Calculated properties

- CuAlGe [F-43m, no. 216], (110)-oriented surface, 6.1 Å film: DFT-PBEsol work function 4.68 eV
- Pt2CuAl [I4/mmm], (100) surface, 6.0 Å film: DFT-r2SCAN work function 4.98 eV
- V7Ru [I4/mmm, no. 139], (100)-oriented surface, 8.4 Å film: HSE12 work function 4.87 eV
- K2CuO2, thin (110)-oriented layer, about 11 Å thick (on the ordered crystal's own axes): DFT (LDA) (remark: doubtful: the run may have ended in a false, metastable or unconverged electronic or spin state) work function 4.04 eV
- Fe2Co [P-6m2, no. 187], (11-20)-oriented surface, 7.3 Å film: DFT-PBEsol (remark: doubtful: the cells may differ in a second way, such as a distortion that only some of them made, so their differences needn't come from the stated change) work function 4.21 eV
- YCuBi2 [P4/nmm, no. 129], (100)-oriented surface, 9.0 Å film: DFT-r2SCAN work function 3.93 eV
- TiTaZnC, thin (11-20)-oriented layer, about 9 Å thick (on the ordered crystal's own axes): DFT-r2SCAN work function 3.22 eV
- Ni3Al [Pmmn, no. 59], (100)-oriented surface, 8.1 Å film: DFT-HSE06 work function 4.84 eV
- SrRuNiSi2 [I-4m2, no. 119], (100)-oriented surface, 6.0 Å film: HISS+SOC work function 3.84 eV
- RuO2 [C2/m, no. 12], (100)-oriented surface, 13.8 Å film: vdW-DF-cx work function 5.68 eV; vs expt.: RuO2 (P42/mnm): work function 4.8 eV
- Ir2Cu3Al3 [P3m1], (11-20) surface, 10.4 Å film: DFT-r2SCAN work function 4.72 eV
- Na2Ta2SeS3 [P3m1, no. 156], (11-20)-oriented surface, 8.5 Å film: DFT-r2SCAN work function 3.53 eV
- Mg4In3Ga2 [C2/m, no. 12], (100)-oriented surface, 9.2 Å film: MS-B86bl work function 3.87 eV
- Rh2Pt3 [I4/mmm, no. 139], (110)-oriented surface, 7.7 Å film: DFT-HSE06 work function 5.54 eV
- NiCu3, thin (001)-oriented layer, about 13 Å thick ({10-10} on the underlying hexagonal axes), with In for the outermost Cu: DFT-HSE06 work function 4.21 eV
- Ni2B [Fm-3m, no. 225], (111)-oriented surface, 8.3 Å film: r2SCAN+rVV10 work function 4.70 eV